crystal, case, functional, remark, result
"α-Al2O3 (surface orientation (0001), no adsorbates)", "ordered monolayer of the thiol C12H23F3S (R-SH → RS* + H*, R = 12,12,12-trifluorododecyl, H* on a surface anion)", r2SCAN+rVV10 on rev-vdW-DF2 geometries, "not checked against measurements; a small difference, which magnifies errors", ΔE_rxn per additional molecule for a coverage change from 2.56 to 3.41 nm⁻² (exothermic if negative) -2.6 eV
methylated amorphous SiO2 with 2.8 × 10¹⁴ Si-CH3/cm² and 1.4 × 10¹⁴ OH/cm² (SiOCH model), "inhibitor layer of HCOOH (bound by HCOOH + OH* → CHO2* + H2O), 1.45 nm² cell", ωB97M-V//r2SCAN+rVV10, r2SCAN+rVV10 missed its lab check on layers' densities and losses; one patch of a glass that a learned potential made; the slab may have a lower form, reaction energy per added molecule from 0 to 0.7 per nm² 0.03 eV
adsorbate-free monoclinic HfO2(-111) surface, "ordered monolayer of the sulfonic acid C18H38O3S (R-SO3H → RSO3* + H*, R = octadecyl, H* on a surface anion)", BEEF-vdW on rev-vdW-DF2 geometries, "not checked against measurements; a small difference, which magnifies errors", ΔE_rxn per additional molecule for a coverage change from 2.29 to 4.58 nm⁻² (exothermic if negative) -1.5 eV